- Ca3Pt (Cmcm, no. 63): r2SCAN+rVV10 elastic constant (C44) 13.4 GPa, elastic constant (C55) 24.7 GPa, elastic constant (C66) 17.7 GPa
- HgPuRuO6 (C2/c): r2SCAN+U electrons per atom (filled shells, Hg 5d) 9.8, band centre from the valence band top (filled shells, Hg 5d) -5.57 eV, electrons per atom (filled shells, Pu 6d) 1.5, band centre from the valence band top (filled shells, Pu 6d) -4.20 eV, electrons per atom (filled shells, Pu 5f) 4.7, band centre from the valence band top (filled shells, Pu 5f) -2.10 eV
- CaCoGa (P4/nmm, no. 129): r2SCAN formation energy -0.28 eV per atom
- SrCa2SnTe4 (P2/m, no. 10): r2SCAN+rVV10 elastic constant (C46) 13.4 GPa
- MgPuBr6 (P-31m): r2SCAN+rVV10 shifted to the HSE06 gap refractive index at long wavelengths 1.95, electronic permittivity 3.81, refractive index at 589 nm 2.13, birefringence at long wavelengths 0.144, birefringence at 589 nm 0.371, onset of direct absorption at 1 per μm 2.10 eV
- Ba3Al2Bi4 (C2/c, no. 15): r2SCAN+rVV10 field gradient Vzz (Al) -0.25 ×10²¹ V/m², field gradient's asymmetry (Al) 0.83, quadrupole coupling size (Al) 0.901 MHz, highest NQR line (Al) 0.245 MHz
- MgCdS2 (P3m1): r2SCAN nearest neighbours (Mg–S) 2.45 Å, nearest neighbours (Cd–S) 2.53 Å
- Y3Rh7Cu2 (R-3m): r2SCAN shear modulus 57.3 GPa, Young's modulus 155 GPa, Poisson ratio 0.35, density 9.24 g/cm³, hydrostatic bulk modulus 169 GPa, universal anisotropy index 0.91
- CrPd6Sn (P4/mmm, no. 123): r2SCAN shear modulus 51.1 GPa, Young's modulus 139 GPa, Poisson ratio 0.36, density 10.9 g/cm³, hydrostatic bulk modulus 166 GPa, universal anisotropy index 1.5
- Sr3Al2Ge4 (C2/m, no. 12): r2SCAN absorption of a small sphere in water (400 to 700 nm) 16 μm²/μm³, absorption of a small sphere in water (700 to 1350 nm) 9.7 μm²/μm³
- LaPtSnH2 (P63/mmc): r2SCAN interband ε2 (3 eV) 10, interband ε2 (5 eV) 6.5
- La3YMn4Si4 (P4mm, no. 99): r2SCAN shear modulus 46.1 GPa, Young's modulus 112 GPa, Poisson ratio 0.22, density 5.39 g/cm³, hydrostatic bulk modulus 63.8 GPa, universal anisotropy index 0.55
- K2PtAs2 (Cmcm): r2SCAN+rVV10 shifted to the HSE06 gap refractive index at long wavelengths 3.05, electronic permittivity 9.32, refractive index at 589 nm 4.08, birefringence at long wavelengths 0.469, birefringence at 589 nm 1.002, onset of direct absorption at 1 per μm 1.46 eV
- half-Heusler MnCoSb: r2SCAN states at Fermi level with spin-orbit coupling 0.67 per eV per atom
- LaYAl4 (F-43m, no. 216): r2SCAN (remark: metallic, and in good metals electrons carry most of the heat) electronic thermal conductivity by Wiedemann Franz at 300 K (PBEsol) 11 W/(m K), bulk over shear modulus 1.47, longitudinal sound speed 5.75 km/s, transverse sound speed 3.43 km/s, mean sound speed 3.80 km/s, Debye temperature 407 K, minimum lattice thermal conductivity 0.91 W/(m K)
- PaHSBr (R3m): HSE06 sizes of the largest moments within atomic spheres (Pa) 0.76 μB
- Ba3In2Si3 (Cmcm, no. 63): r2SCAN elastic constant (C11) 63.1 GPa, elastic constant (C12) 28.0 GPa, elastic constant (C13) 18.5 GPa, elastic constant (C22) 43.7 GPa, elastic constant (C23) 12.3 GPa, elastic constant (C33) 89.3 GPa
- Sr2CoIr2 (Immm, no. 71): r2SCAN largest spin moment within a sphere 1.95 μB
- SrSiN2 (C2/c, no. 15): r2SCAN shifted to the HSE06 gap refractive index at 589 nm (along a) 2.15, refractive index at 589 nm (along b) 2.15, refractive index at 589 nm (perpendicular to the ab plane) 2.19
- BaAu2Si2 (I4/mmm, no. 139): r2SCAN permittivity at 633 nm (ε1) 3.5, permittivity at 633 nm (ε2) 13
- K2HgSi4O10 (P-1, no. 2): r2SCAN electrons per atom (filled shells, K 3p) 6.0, band centre from the valence band top (filled shells, K 3p) -11.49 eV, electrons per atom (filled shells, Hg 5d) 9.8, band centre from the valence band top (filled shells, Hg 5d) -4.53 eV, electrons per atom (filled shells, Si 3p) 0.9, band centre from the valence band top (filled shells, Si 3p) -5.13 eV
- Ni2ZnGa4 (R-3m): r2SCAN formation energy -0.23 eV per atom
- Pd3CuGa2 (Ibam, no. 72): r2SCAN reflectance (450 nm) 53 %, reflectance (550 nm) 57 %, reflectance (633 nm) 62 %, reflectance (650 nm) 61 %
- CaLaNi4Ge2 (P-6m2): r2SCAN electrons per atom (filled shells, La 5d) 2.1, band centre from the Fermi level (filled shells, La 5d) -2.49 eV, electrons per atom (filled shells, La 4f) 0.2, band centre from the Fermi level (filled shells, La 4f) -1.78 eV, electrons per atom (filled shells, Ni 3d) 8.9, band centre from the Fermi level (filled shells, Ni 3d) -1.96 eV